crystal	theory	remark	energy of the substitutional Re above the most stable state of Re there [eV]	energy of the pair of substitutional Re and a vacancy on Ru sites above the most stable state of Re there [eV]	energy of the Re interstitial or interstitialcy above the most stable state of Re there [eV]
Re diffusion along the Σ7 (21-30)[0001] symmetric tilt grain boundary in hcp Ru	RPBE	the same calculation in r2SCAN missed its lab check	0.00	1.14	1.25